| Crystal | Functional | Remark | Thermodynamic energy threshold E_thr at 0 K [eV] |
|---|---|---|---|
| the gas-phase dissociative ionization e⁻ + IrOF4 → IrOF3⁺ + F + 2 e⁻ | PBE0-D3(BJ)//ωB97X-D3(BJ) | not checked against measurements | 13.86 |
| the gas-phase dissociative electron attachment e⁻ + SnMe3(O2CH) → SnMe3 + O2CH⁻ | r2SCAN-D4//ωB97X-D3(BJ) | not checked against measurements | 0.73 |